Simulation summary

HfO2 in the orthorhombic Pbcn structure with 6.25% Ca and 12.5% Nb substitution on the cation sublattice, stress-free, Hf26Nb4Ca2O64 SQS supercell, one configuration; r²SCAN (remark: not checked against measurements); energy relative to the polar Pca21 phase 10.2 meV per formula unit